First-principles data

At the one-shot HSE06 on r2SCAN+rVV10 orbitals and geometries level, a freestanding (100)-oriented film of rocksalt MgO (Fm-3m, 8 cation layers thick) (2×2 cell, with 1 × (3 O replaced by 2 N) on each face per 35 Å² cell) (remark: not checked against measurements; the k-mesh can miss a band edge) shows an ionisation energy (mean of both faces) of 5.75 eV, an electron affinity (mean of both faces) of 3.96 eV and a computed band gap (counting any surface states) of 1.8 eV.